Task: estimate the r²SCAN result for MgZnHgTe3 (Imm2) (+1% biaxial strain in the (001) plane).
Answer: distance from mercury to the furthest atom in its first coordination sphere 2.844 Å and ε_⊥ (normal to the (001) plane) -1.284 %